Calculated properties

amorphous indium-gallium oxide (2:1 In:Ga), In atom (bonded to 5 O; to 6 O without the defect; 2.97 Å from the defect) at interstitial H (charge +1; as a hydroxyl; nearest metals In at 2.4 Å, In at 2.4 Å, In at 3.0 Å, Ga at 3.1 Å and Ga at 3.1 Å); r²SCAN (remark: not checked against measurements; a learned potential made the glass; without the cell's charged background, about 0.2 eV higher per unit of positive charge; with the core hole its sign may differ); In 1s binding energy shift in the initial-state approximation, relative to the In mean in the pristine film 0.15 eV; In 1s binding energy shift in the initial-state approximation, relative to the same atom without the defect 0.11 eV
a-InGaZnO (In:Ga:Zn = 5:1:3), In atom (with a share of the trapped electrons; neighbours O at 2.16, 2.24, 2.28, 2.31 and 2.34 Å; nearest metal In at 3.15 Å; 1.87 Å from the defect) at an O vacancy (charge 0; the missing O was bonded to 4 In; nearest metals In at 1.8 Å, In at 1.9 Å, In at 1.9 Å, In at 3.6 Å and In at 3.7 Å); r²SCAN (remark: not checked against measurements; a learned potential made the glass; with the core hole its sign may differ); In 1s binding energy shift in the initial-state approximation, relative to the In mean in the pristine film 0.44 eV; In 1s binding energy shift in the initial-state approximation, relative to the same atom without the defect 0.51 eV
amorphous In-Zn oxide (In:Zn = 5:1), In atom (bonded to 6 O; 3.13 Å from the defect) at interstitial H (charge -1; as H on metal; nearest metals In at 1.8 Å, In at 2.3 Å, In at 2.5 Å, In at 3.1 Å and In at 3.1 Å); r²SCAN (remark: not checked against measurements; a learned potential made the glass; usually not the lowest form at this charge; includes a lasting rearrangement of the glass; without the cell's charged background, about 0.2 eV higher per unit of positive charge; with the core hole its sign may differ); In 1s binding energy shift in the initial-state approximation, relative to the In mean in the pristine film -0.49 eV; In 1s binding energy shift in the initial-state approximation, relative to the same atom without the defect -0.03 eV
a-InGaZnO (In:Ga:Zn = 3:2:1), In atom (bonded to 6 O; to 5 O without the defect; 2.59 Å from the defect) at interstitial H (charge -1; as a hydroxyl; nearest metals In at 2.5 Å, In at 2.6 Å, Ga at 2.6 Å, In at 2.6 Å and In at 2.8 Å); r²SCAN (remark: not checked against measurements; a learned potential made the glass; it may ionize in a larger cell; metals trap two of the electrons, and in HSE06 such forms are almost never as stable as charge +1; without the cell's charged background, about 0.2 eV higher per unit of positive charge; with the core hole its sign may differ); In 1s binding energy shift in the initial-state approximation, relative to the In mean in the pristine film -0.38 eV; In 1s binding energy shift in the initial-state approximation, relative to the same atom without the defect -0.57 eV
amorphous indium-zinc oxide (2:1 In:Zn), In atom (neighbours O at 2.04, 2.15, 2.16, 2.21 and 2.24 Å; nearest metal Zn at 3.15 Å; 2.49 Å from the defect) at an O vacancy (charge +2; the missing O was bonded to 3 In and 1 Zn; nearest metals Zn at 2.0 Å, In at 2.4 Å, In at 2.5 Å, In at 2.6 Å and In at 3.3 Å); r²SCAN (remark: not checked against measurements; a learned potential made the glass; without the cell's charged background, about 0.2 eV higher per unit of positive charge; with the core hole its sign may differ); In 1s binding energy shift in the initial-state approximation, relative to the In mean in the pristine film 0.28 eV; In 1s binding energy shift in the initial-state approximation, relative to the same atom without the defect 0.59 eV
a-InGaZnO (In:Ga:Zn = 3:1:1), In atom (bonded to 5 O; 2.82 Å from the defect) at an O vacancy with one H 3.4 Å away (charge -1; as H on metal; the missing O was bonded to 2 In, 1 Ga and 1 Zn; the metals nearest to the vacant site are In at 1.9 Å, In at 1.9 Å, In at 2.5 Å, Zn at 2.5 Å and Ga at 3.3 Å); r²SCAN (remark: not checked against measurements; a learned potential made the glass; metals trap two of the electrons, and in HSE06 such forms are almost never as stable as charge +1; without the cell's charged background, about 0.2 eV higher per unit of positive charge; with the core hole its sign may differ); In 1s binding energy shift in the initial-state approximation, relative to the In mean in the pristine film -0.49 eV; In 1s binding energy shift in the initial-state approximation, relative to the same atom without the defect -0.72 eV